Compound	Space group	Case	Theory	Remark	Result
InAlP$_{2}$, P-4m2 phase, with 6.25% of P replaced by Si (1.4 × 10^21 cm^-3)	-	ordered alloy, periodic array of neutral dopants, at the undoped r2SCAN lattice, no spin-orbit coupling	LAK on r²SCAN geometries	not checked against measurements	doping-induced valence-band-edge shift ΔE$_{v}$ for the lowest split component (minority spin) -0.305 eV; spectral weight of the lowest minority-spin level formed by the splitting of the top of the valence band 18 %; shift due to doping of the second-lowest minority-spin level arising from the splitting of the valence band maximum (VBM) 0.232 eV; share of the valence-band-edge spectral weight in its second-lowest split component (minority spin) 43 %; third-lowest split VBM level, shift on doping, minority spin 0.578 eV; weight in the minority-spin spectral function of the third-lowest split valence-band-edge level 30 %
alpha-quartz silicon(IV) oxide	-	Ga$_{\mathrm{Si}}$–S$_{\mathrm{O}}$ pair, charge 0, spin 1/2, about C1 symmetry, nucleus: Si with 3 O at 1.59 to 1.60 Å and 1 S at 2.12 Å, 2.12 Å from the atom with the most spin	DD-PBE0 on HSE06 geometries	-	∫(ρ↑ − ρ↓) dV over the atom's Voronoi cell 0.006 electrons
Si dangling bond (backed by two C and one N) with added NH2 near the interface of nitrided SiO2 on 4H-SiC(11-20)	-	0.7 Å into the 4H-SiC from interface 1	DFT-r2SCAN	one site in one model; the site was built around H, so may be tight; a lower structure may be missing; its depth differs with its charge; not checked against measurements	passivation reaction energy (negative if exothermic) exchanging atoms with N2 molecules and H2 molecules (Fermi level at mid-gap of 4H-SiC) -3.06 eV; energy of passivation by NH$_{3}$ with release of 1/2 H$_{2}$ (exothermic if negative), Fermi level at mid-gap of 4H-SiC -2.07 eV
elemental ruthenium	Fm$\bar{3}$m	in shear on (001) along [100], other stresses relaxed	RPBE	not checked against measurements; in r2SCAN an instability sets in before the peak	engineering shear strain at peak shear stress 21 %
trinickel silicide	Pm$\bar{3}$m	I$_{\mathrm{i}}$ center, another low site, I takes a site of Si and pushes that atom out, I next to 11 Ni, one Si atom moved from its own site to a site of Ni, host Ni displaced off the lattice sites, 0.20 Å from the nearest ideal Si site	DFT-r2SCAN	rough, from a coarse k-mesh	relaxation volume 32.6 Å^3
vapor-phase conversion of CuI and Al(CH$_{3}$)$_{2}$Cl into CuCl and Al(CH$_{3}$)$_{2}$I by exchange of ligands	-	-	collision-limit rate theory on r²SCAN-D4//ωB97X-D3(BJ)	not checked against measurements; no saddle was found, and the real rate may be far lower; the pair may be trapped as a complex	upper bound on log10(k$_{∞}$/cm³ molecule⁻¹ s⁻¹) at 100 °C -17.4; upper bound on log10(k$_{∞}$/cm³ molecule⁻¹ s⁻¹) at 200 °C -15.7; upper bound on log10(k$_{∞}$/cm³ molecule⁻¹ s⁻¹) at 300 °C -14.6; upper bound on log10(k$_{∞}$/cm³ molecule⁻¹ s⁻¹) at 400 °C -13.8
gaseous FeBr(CO)4	-	name: bromotetracarbonyliron	binary-encounter-Bethe (BEB) theory on G0W0 levels//ωB97X-D3(BJ)	not checked against measurements	total electron ionization cross section at 10 eV 0.283 Å²; total electron ionization cross section at 12 eV 1.22 Å²; total electron ionization cross section at 15 eV 2.64 Å²; total electron ionization cross section at 20 eV 5.68 Å²; total electron ionization cross section at 30 eV 11.5 Å²; total electron ionization cross section at 50 eV 17.0 Å²
interstitial Ir in amorphous Al$_{2}$SiO$_{5}$	-	charge 0, mean over cells' lowest sites	r²SCAN+rVV10 on r²SCAN geometries	not checked against measurements; a learned potential made the glass	heat of solution relative to bulk Ir 3.94 eV; solution energy relative to an isolated Ir atom -3.64 eV
otherwise H-covered Si(001) with a (2×1) reconstruction	-	reaction PH2C(CH3)3(g) → PH2* + C(CH3)3* (dissociative adsorption) at the two atoms of one dimer (bare Si and bare Si), 2.36 nm² cell	r²SCAN+rVV10	not checked against measurements	E$_{ads}$ before reaction (negative = bound) -1.64 eV; E$_{rxn}$ (product vs. separated reactants) -2.79 eV
Ru at the Σ3 (112)[1$\bar{1}$0] twin (coherent, symmetric tilt) in bcc W	-	substituting for W, 8.13 solute atoms per nm²	r²SCAN + Landauer transport	this method missed its lab check on pure metals' clean boundaries; the solute changed the boundary's structure; the functionals differ widely on the added resistance; may not be converged	Δγ$_{GB}$ (specific resistance change from the clean GB) 0.276 fΩ m²; RA product 1.27 fΩ m²; mean electron reflection probability 51.6 %; Landauer conductance divided by cross-sectional area 0.4060 ×10¹⁵ S/m²
surface Ni(CO)$_{4}$ splitting into Ni(CO)$_{3}$ and CO, all adsorbed, on Ni/Si-terminated NiSi(111) precovered with 4.3 I per nm²	-	1.16 nm² cell	optB88-vdW//rev-vdW-DF2	the same calculation in rev-vdW-DF2 missed its lab check on clean surfaces' barriers	activation energy from the adsorbed reactant 0.62 eV; transition-state energy relative to the gas-phase reactant 0.10 eV
Al7BN8	Cm	P on N's site, an ordered alloy, on the 2a site with 1 B + 3 Al neighbours at a mean 1.83 Å, with the pure elements as reservoirs	DFT-HSE06	not checked against measurements	ΔH$_{f}$ (E$_{F}$ = E$_{VBM}$ + E$_{g}$/2) 3.83 eV; lowest-formation-energy charge state at midgap 0.00 e; E$_{f}$(q = +4, E$_{F}$ = E$_{VBM}$) -0.90 eV; E$_{f}$(q = +2, E$_{F}$ = E$_{VBM}$) 1.25 eV; E$_{f}$(q = 0, E$_{F}$ = E$_{VBM}$) 3.83 eV
thermal ALD of CuAl2 on Al/Cu-terminated θ-CuAl2(101) from Cu(P(CH3)3)(acac), then Al(C2H5)3	-	doses: 10 Pa for 2 s then 100 Pa for 10 s, with 5 s purges, acac: acetylacetonate	a mean-field microkinetic model on optB88-vdW//rev-vdW-DF2 (worse than guessing on published processes)	this model missed its lab check; growth from the precursor alone may be false; the precursor already loosens a ligand as it lands; the model has no sink for the precursor's carbon, so any that stays limits growth; saturation is unsure, as dense layers rebuild the surface; no growth of CuAl2, with solid C favoured; that may be false, as this functional puts deposition too far uphill; the co-reactant alone keeps depositing its own metal	net Al gain per ALD cycle at a substrate temperature of 200 °C 0.00 atoms/nm²; net Cu gain per ALD cycle at a substrate temperature of 200 °C 0.00 atoms/nm²
amorphous mixed oxide of indium, gallium and zinc in the atomic proportions 2:1:2	-	O atom (bonded to 1 Ga and 3 Zn; 2.91 Å from the defect) at an O vacancy with one H 3.5 Å away (charge -1; as H on metal; the missing O was bonded to 1 In, 1 Ga and 1 Zn; the metals nearest to the vacant site are Zn at 1.7 Å, In at 1.9 Å, In at 2.4 Å, Zn at 3.3 Å and In at 3.4 Å)	HSE06 on r²SCAN geometries	such values missed their lab check; a learned potential made the glass; it may ionize in a larger cell; metals trap two of the electrons, and in HSE06 such forms are almost never as stable as charge +1	electric quadrupole coupling constant C_Q of the O-17 nucleus -3.30 MHz
4H-SiC (P63mc) with Al on 0.781% of the C sites (3.8×10²⁰ cm⁻³)	-	periodic array of neutral dopants, site beside 4 Si (quasi-cubic), at the undoped r2SCAN lattice, site symmetry 3m	DFT-r2SCAN	not checked against measurements; another form is close in energy, and other methods may prefer it	average linear lattice expansion if the cell were free to relax 0.234 %; (c − c₀)/c₀ expected on cell optimisation 0.298 %; stress-free strain perpendicular to c 0.202 %; solute lattice expansion coefficient (linear strain per solute number density) 6.19 Å^3; theoretical bandgap variation arising from impurity-induced lattice strain alone -0.004 eV
monoclinic zirconium(IV) oxide	-	Si$_{\mathrm{Zr}}$–Y$_{\mathrm{Zr}}$ pair, charge 0, spin 1/2, about C1 symmetry, nucleus: Zr with 7 O at 2.05 to 2.22 Å, 2.19 Å from the atom with the most spin	DFT-HSE06	a lower, rearranged state exists; the isotropic part lacks core polarization	⁹¹Zr dipolar hyperfine term T (A∥ = a$_{iso}$ + 2T) -0.89 MHz
Cu replacing Ni at the coincidence interface joining the Si-terminated (111) face of NiSi$_{2}$ to the N-terminated (111) face of TiN	-	substituting on the most open Ni site, one solute atom per 0.88 nm², matched at 7:12 surface cells, rotated by 10.9°, TiN strained by -2.8% and -2.8%	DFT-r2SCAN	not checked against measurements; an idealized interface, with no sites tried inside the TiN	solute segregation energy, referenced to a substitutional site in bulk NiSi$_{2}$ (negative values favour segregation) -0.95 eV
zinc blende boron monophosphide	F$\bar{4}$3m	Cd$_{\mathrm{B}}$ center	r²SCAN with HSE06 band edges	not converged with the cell's size; this method missed its lab check	trap level E$_{t}$ − E$_{v}$ (1+/0) 0.42 eV; trap depth E$_{c}$ − E$_{t}$ (1+/0) 1.54 eV; trap level E$_{t}$ − E$_{v}$ (0/1−) 0.93 eV; trap depth E$_{c}$ − E$_{t}$ (0/1−) 1.03 eV
polar orthorhombic (Pca21) ZrO2 with Sc on 6.25% of the cation sites and Cl on 3.12% of the anion sites	-	stress-free, one quasi-random Zr30Sc2O62Cl2 cell	r²SCAN+rVV10	not checked against measurements	lattice parameter a 5.296 Å; lattice parameter b 5.086 Å; cell parameter c 5.106 Å
amorphous mixed oxide of indium, gallium and zinc in the atomic proportions 2:1:1	-	O atom (bonded to 1 In, 1 Ga and 1 Zn; 3.23 Å from the defect) at an O vacancy holding one H (charge -1; as H on metal; the missing O was bonded to 3 In and 1 Zn; nearest metals Zn at 1.7 Å, In at 1.9 Å, In at 2.0 Å, In at 2.4 Å and Ga at 3.7 Å)	HSE06 on r²SCAN geometries	such values missed their lab check; a learned potential made the glass; it may ionize in a larger cell; metals trap two of the electrons, and in HSE06 such forms are almost never as stable as charge +1	electric quadrupole coupling constant C_Q of the O-17 nucleus 5.48 MHz
the reactant complex of the gas-phase abstraction Ru(CH2CHCH2)2(cod) + CH3 → Ru(cyclo[CH2CH2CHCHCH2CHCHCH])(CH2CHCH2)2 + CH4	-	doublet; cod: 1,5-cyclooctadiene	PBE0-D3(BJ)//ωB97X-D3(BJ)	not checked against measurements	relative enthalpy ΔH at 298 K (isolated reactants taken as zero) -3.7 kJ/mol
polar orthorhombic hafnium(IV) oxide	Pca2$_{1}$	In$_{\mathrm{Hf}}$ center, charge -2, spin 1/2, about C1 symmetry, nucleus: O with 2 Hf at 2.03 Å and 1 In at 2.15 Å, 2.15 Å from the atom with the most spin	DFT-HSE06	this charge is never the stable one; the electron may be partly the host's own	l = 1 component of the spin population in the atom's PAW sphere 0.042 electrons
gallium mononitride	-	Ca$_{\mathrm{Ga}}$–Ga$_{\mathrm{i}}$ pair, charge +2, atom: Ga with 4 N at 1.85 to 2.10 Å, 1 Ca at 2.51 Å and 3 Ga at 2.57 to 2.67 Å, part of the defect	DFT-r2SCAN	-	ground-state Bader charge of Ga 1.54 e; shift in the QTAIM atomic charge of Ga from its value in the defect-free crystal -0.07 e
beta-gallium sesquioxide	C2/m	Li$_{\mathrm{Ga}}$–Ti$_{\mathrm{Ga}}$ pair, charge 0, spin 1/2, on the Ga site with 4 O at a mean 1.84 Å and the Ga site with 6 O at a mean 2.00 Å, about C1 symmetry, nucleus: Ga with 4 O at 1.83 to 1.86 Å, 3.31 Å from the atom with the most spin	PBEsol on HSE06 geometries	the isotropic part lacks core polarization	Fermi contact term for ⁶⁹Ga -20.9 MHz; dipolar hyperfine coupling T(⁶⁹Ga) (A∥ = A$_{iso}$ + 2T) 0.67 MHz